Simulation summary

- corundum-type Ti2O3 (space group No. 167): DFT (r2SCAN) density 4.63 g/cm³, energy above competing phases -21 meV/atom, cohesive energy 6.74 eV/atom, states at Fermi level 0.22 per eV per atom; vs experimental value: density = 4468 kg/m³, cohesive energy = 6.666 eV per atom
- MoCrAl2B2 (space group No. 38): DFT (r2SCAN) density 5.69 g/cm³, energy above competing phases 31 meV/atom, cohesive energy 5.15 eV/atom, states at Fermi level 0.24 per eV per atom
- PdTeICl (space group No. 2): rev-vdW-DF2 density 6.18 g/cm³, energy above competing phases -3 meV/atom
- Cu2Se3 (space group No. 51): DFT (r2SCAN) density 6.06 g/cm³, energy above competing phases 64 meV/atom, cohesive energy 3.17 eV/atom, states at Fermi level 0.66 per eV per atom
- Th4Ge3S (space group No. 166): r²SCAN+rVV10 density 9.08 g/cm³, energy above competing phases 25 meV/atom, cohesive energy 6.26 eV/atom, states at Fermi level 0.42 per eV per atom
- Ag7Te3S (space group No. 8): r²SCAN+rVV10 density 7.53 g/cm³, energy above competing phases 56 meV/atom, cohesive energy 3.01 eV/atom, states at Fermi level 0.38 per eV per atom
- Ba5ScO6 (space group C2/m): DFT (r2SCAN) density 6.10 g/cm³, energy above competing phases 100 meV/atom, cohesive energy 5.41 eV/atom, states at Fermi level 0.15 per eV per atom
- Sr3CdO4 (space group No. 167): DFT (r2SCAN) density 5.51 g/cm³, energy above competing phases 161 meV/atom, cohesive energy 4.62 eV/atom
- chalcopyrite MgSnAs2: r²SCAN+rVV10 density 4.44 g/cm³, energy above competing phases -24 meV/atom, cohesive energy 3.25 eV/atom
- orthorhombic Bi2Se3: r²SCAN+rVV10 density 7.65 g/cm³, energy above competing phases 11 meV/atom, cohesive energy 3.07 eV/atom; vs experimental value: Bi2Se3 (R-3m): cohesive energy = 2.62 eV per atom (heats of formation); Bi2Se3 (tetradymite, R-3m): density = 7.51 g/cm³
- La2Cu7Ga3 (space group No. 10): DFT (r2SCAN) density 7.88 g/cm³, energy above competing phases 15 meV/atom, cohesive energy 3.97 eV/atom, states at Fermi level 0.43 per eV per atom
- β-W-type Nb3In: DFT (r2SCAN) density 8.75 g/cm³, cohesive energy 5.48 eV/atom, states at Fermi level 1.616 per eV per atom
- rock-salt YN (space group No. 225): DFT (r2SCAN) density 5.83 g/cm³, energy above competing phases -334 meV/atom, cohesive energy 6.41 eV/atom; vs experimental value: density = 5.87 g/cm³ (cubic), cohesive energy = 1197 kJ/mol (heats of formation)
- Ta2Cr2C3 (space group No. 166), spin polarization neglected: DFT (r2SCAN) density 11.11 g/cm³, cohesive energy 6.82 eV/atom, states at Fermi level 0.481 per eV per atom
- YTiNi (space group P4/nmm): DFT (PBEsol) density 5.76 g/cm³, energy above competing phases -17 meV/atom, states at Fermi level 0.97 per eV per atom
- Sc4Sb3Te (space group No. 65): r²SCAN+rVV10 density 5.56 g/cm³, energy above competing phases 8 meV/atom, cohesive energy 4.68 eV/atom, states at Fermi level 0.29 per eV per atom
- Ni4GaGe3 (space group No. 26): r²SCAN+rVV10 density 8.28 g/cm³, energy above competing phases 21 meV/atom, cohesive energy 4.65 eV/atom, states at Fermi level 0.40 per eV per atom
- Cd3Ti2O7 (space group No. 36): r²SCAN+rVV10 density 6.52 g/cm³, energy above competing phases 34 meV/atom, cohesive energy 5.15 eV/atom
- LaMn2Ni3 (space group No. 191): DFT (r2SCAN) density 7.52 g/cm³, energy above competing phases 39 meV/atom, cohesive energy 4.30 eV/atom, states at Fermi level 0.50 per eV per atom
- Na3Ti8O16 (space group No. 6): DFT (r2SCAN) density 4.06 g/cm³, energy above competing phases 21 meV/atom, cohesive energy 6.27 eV/atom, states at Fermi level 0.26 per eV per atom
- LaCu3Cr4O12 (space group Im-3): DFT (r2SCAN) density 6.23 g/cm³, energy above competing phases -5 meV/atom, cohesive energy 5.21 eV/atom
- PbPd2O4 (space group No. 88): DFT (PBEsol) density 9.44 g/cm³, energy above competing phases -25 meV/atom, states at Fermi level 0.48 per eV per atom
- Sr3Ir2O9 (space group No. 167): DFT (r2SCAN) density 7.21 g/cm³, energy above competing phases 26 meV/atom, cohesive energy 5.09 eV/atom
- Ca2Co4Ge3P (space group No. 99): DFT (r2SCAN) density 6.06 g/cm³, energy above competing phases 0 meV/atom, cohesive energy 4.32 eV/atom, states at Fermi level 0.40 per eV per atom
- AcHg6 (space group No. 123): DFT (r2SCAN) density 12.02 g/cm³, energy above competing phases 32 meV/atom, cohesive energy 1.17 eV/atom, states at Fermi level 0.56 per eV per atom
- Cu2BeSiTe4 (space group No. 121): r²SCAN+rVV10 density 5.64 g/cm³, energy above competing phases 33 meV/atom, cohesive energy 3.52 eV/atom
- Na3PO4 (space group No. 31): DFT (r2SCAN) density 2.53 g/cm³, energy above competing phases 14 meV/atom, cohesive energy 4.60 eV/atom; vs experimental value: Na3PO4 (P-421c): cohesive energy = 3550.7 kJ/mol (298 K)
- AgCdGaTe3 (space group No. 9): r²SCAN+rVV10 density 5.89 g/cm³, energy above competing phases 15 meV/atom, cohesive energy 2.86 eV/atom
- Ca2SnIrO6 (space group P21/c): DFT (r2SCAN) density 6.77 g/cm³, energy above competing phases 57 meV/atom, cohesive energy 5.28 eV/atom
- RhNbO4 (space group C2/m): DFT (r2SCAN) density 5.52 g/cm³, energy above competing phases 55 meV/atom, cohesive energy 5.90 eV/atom
- KZnAs (space group No. 187): DFT (r2SCAN) density 3.76 g/cm³, energy above competing phases 9 meV/atom, cohesive energy 2.33 eV/atom
- Ir2MnGa (space group No. 225): DFT (r2SCAN) density 15.25 g/cm³, energy above competing phases -20 meV/atom, cohesive energy 5.56 eV/atom, states at Fermi level 0.28 per eV per atom